First-principles data

Task: estimate the r2SCAN with HSE06 band edges result for Sr on Zr's site in SrZrO3 in Pnma (in the growth that favours it most) (remark: further charges may be stable).
Answer: ΔEf(q = 0) with the Fermi energy at the VBM 4.47 eV, ΔEf(q = -1) with the Fermi energy at the VBM 4.98 eV and ΔEf(q = -2) with the Fermi energy at the VBM 6.30 eV

Task: estimate the r²SCAN result for the (0 0 1) facet of monoclinic Ag2Cr2GeS6 in No. 12 (a half-occupied layer of Ag termination above 3 S).
Answer: local magnetic moment of the topmost Cr atoms 2.69 μ_B

Task: estimate the r²SCAN result for the (01-12) facet of rhombohedral Cu2Cr3TaS8 in No. 166 (a half-occupied layer of Cu termination above Cr2S4 and, on the other side, a half-occupied layer of Cu termination above CrTaS4).
Answer: γ_avg 0.74 J m-2 and tensile surface stress averaged over both faces and all in-plane directions 0.2 N/m

Q: What does r2SCAN with HSE06 band edges give for C on P's site in Zn7P10 in Fdd2 (site 16b at 0.05 0.37 0.6, in the growth that favours it most) (remark: further charges may be stable)?
A: The ΔEf(q = -1) with the Fermi energy at the VBM is 2.70 eV.

Task: estimate the r2SCAN with HSE06 band edges result for a silicon dopant on an aluminum site in monoclinic La2ScAlO6 in No. 14 (Δμ at the growth limit of lowest defect ΔHf) (remark: further charges may be stable).
Answer: ΔEf(q = +1) with the Fermi energy at the VBM -3.24 eV and ΔEf(q = 0) with the Fermi energy at the VBM 1.79 eV

Q: What does HSE06 give for hydrogen at an interstitial site in cubic antiperovskite Na3OCl?
A: The (+/−) transition level above the valence band is 3.25 eV and the (+/−) transition level below the conduction band is 0.33 eV.

Q: What does r²SCAN give for the (0 0 1) facet of orthorhombic MoFe2B4 in No. 71 (Fe termination above B)?
A: The vacuum work function is 4.2 eV.

Q: What does r²SCAN give for the (110) surface of V3CrMn4 in P4/mmm (ending in V3CrMn4 over V3CrMn4)?
A: The mean of the two principal surface stresses (tension positive) is 0.1 N/m.

Q: What does HSE06 give for the (0001) surface of LiNbO2 in P63/mmc (ending in half a plane of Li over O, from the bulk band edges) (remark: The ionisation energy lies outside the usual range, so it may be wrong)?
A: The conduction band minimum below the vacuum level is -1.0 eV.

Q: What does r2SCAN+rVV10 give for rhombohedral CaAgTeBr in No. 166?
A: The geometric thickness of one layer (without vdW radii) is 10.62 Å, the layer strain upon isolation from the bulk is -0.4 %, the bulk interlayer spacing is 13.44 Å and the shortest interlayer contact is 3.89 Å.

Q: What does r2SCAN+rVV10 with HSE06 band edges give for an iron dopant on a lutetium site in rhombohedral TlLuTe2 in No. 166 (remark: further charges may be stable)?
A: The unpaired electron count at charge -1 is 4 and the unpaired electron count at charge -2 is 3.

Q: What does HSE06 give for the (2 1 0) facet of cubic GaAl3N4 in No. 215 (a half-occupied layer of Al termination above a half-occupied layer of N, Al (out of GaAl) and 2 N, from the bulk band edges)?
A: The ionization potential (IP) is 5.4 eV.

Task: estimate the r2SCAN with HSE06 band edges result for arsenic on the sulfur site in orthorhombic Ga5As3S3 in No. 25 (2h position, fractional coordinates 0.5, 0.34, 0.27) (remark: further charges may be stable).
Answer: (0/−) acceptor level above the valence band 0.46 eV and (0/−) acceptor level below the conduction band 1.25 eV

Task: estimate the r²SCAN result for a neutral germanium-site vacancy in hexagonal Y4SnGeN2 in No. 187 (under germanium-rich conditions) (remark: Another defect let the crystal relax to a form that is 4 meV per atom lower, so the crystal may be unstable, though in a metal so small a gain may come from the sampling of k-points).
Answer: E_form 1.7 eV

Q: What does r2SCAN+rVV10 give for rhombohedral CrGeS3 in No. 148?
A: The exfoliation energy normalised by in-plane area is 20.4 meV/Å^2, the E_exfol/atom is 63 meV/atom, the ionization potential of the 2D sheet is 6.35 eV, the electron affinity (EA) of a single layer is 4.47 eV and the geometric thickness of one layer (without vdW radii) is 3.11 Å.

Q: What does r2SCAN+U give for a disordered solid solution of Y2Mo1.5Mn0.5O7 in No. 227?
A: The atomic volume is 12 Å3/atom.

Q: What does r2SCAN with HSE06 band edges give for an aluminum dopant on a silicon site in trigonal Mg2SiO4 in No. 164 (remark: further charges may be stable)?
A: The zero-phonon transition energy for electron capture by the q = 0 defect is 4.59 eV, the lattice relaxation energy for electron capture by the 0 charge state is 1.39 eV, the avg. phonon energy (e⁻ capture at q = 0) is 67 meV, the Huang–Rhys factor (lower bound) for electron capture in the 0 charge state is 20.6, the classical barrier for nonradiative electron capture in the 0 charge state is 1.84 eV and the emission peak energy for radiative electron capture in charge state 0 is 3.20 eV.

Task: estimate the r²SCAN result for a disordered solid solution of (AlxSc1−x)2O3 (x = 0.625) in No. 167.
Answer: enthalpy of mixing 73.5 meV/atom, interaction parameter of mixing Ω_mix 0.784 eV per shared site, ρ_calc 3.97 g/cm3 and deviation from Vegard's law, (V − V_Vegard)/V_Vegard 0.6 %

Task: estimate the r2SCAN with HSE06 band edges result for a titanium dopant on a tantalum site in B-Ta2O5 in No. 15.
Answer: unpaired electron count at charge 0 1, unpaired electron count at charge -1 0.00 and unpaired electron count at charge -2 1

As measured, YbC2 (I4/mmm) has a formation enthalpy of -17.9 kcal/mol (298.15 K).
Q: What does r²SCAN give for tetragonal YbC2 in No. 139?
A: The formation energy from the elements is -0.3 eV atom⁻¹.

Q: What does r2SCAN+rVV10 give for a random alloy of Cd0.875Rh0.125Se in P63mc?
A: The avg. NN spacing (Cd–Se) is 2.64 Å and the avg. NN spacing (Rh–Se) is 2.47 Å.

Q: What does r²SCAN give for the (1 0 0) facet of orthorhombic Mg2RhZn in No. 63 (Mg termination above RhZn)?
A: The surface energy per unit area is 1.0 J m-2.

Q: What does r²SCAN give for a disordered solid solution of BaxSr1−xMoO4 (x = 0.9) in No. 88?
A: The atomic volume is 17 Å3/atom.

Q: What does r²SCAN give for the (0 1 1) facet of orthorhombic IrIn2 in No. 70 (In termination above Ir)?
A: The mean of the two principal surface stresses (tension positive) is 1.5 N/m.

Task: estimate the HSE06 result for the (1 1 0) facet of cubic In3GaSb4 in No. 215 (InGaSb2 termination above Sb, from the bulk band edges).
Answer: ionization potential (IP) 4.8 eV

Q: What does r2SCAN with HSE06 band edges give for lithium at an interstitial site in anosovite-type Ta3N5?
A: The (+/0) donor level above the valence band is 2.23 eV and the (+/0) donor level below the conduction band is 0.00 eV.

Q: What does r2SCAN with HSE06 band edges give for an oxygen-site vacancy in orthorhombic Ca2VO4Cl in No. 57 (Wyck. 8e, frac. coords 0.46 0.23 0.62, defect's lowest-energy growth limit) (remark: further charges may be stable)?
A: The defect formation energy at mid-gap is 0.68 eV.

Q: What does HSE06 give for a random alloy of CuAl0.375In0.625Se2 in I-42d?
A: The calculated band gap is 1.2 eV.

Q: What does r2SCAN with HSE06 band edges give for a boron-site vacancy in orthorhombic YBO2Se in No. 36 (Δμ at the growth limit of lowest defect ΔHf) (remark: further charges may be stable)?
A: The defect formation energy at mid-gap is 3.83 eV.

Q: What does HSE06 give for a germanium dopant on a lanthanum site paired with hydrogen at an interstitial site in A-type La2O3 (remark: the host may rearrange around Ge_La–H_i(0))?
A: The spin magnetic moment in the 0 charge state is 0 μ_B.

Q: What does r²SCAN give for monoclinic In2Cr3O8 in No. 12?
A: The calculated band gap is 0.0 eV.

Q: What does r²SCAN give for a gallium–oxygen divacancy in β-Ga2O3 (remark: a lower state of v_Ga–v_O(+2) may be missing; v_Ga–v_O can rearrange into a lower defect; v_Ga can rearrange into a lower defect)?
A: The binding energy Eb (V_Ga^0 + V_O^2+ -> (V_Ga–V_O)^2+, positive = bound) is 2.02 eV.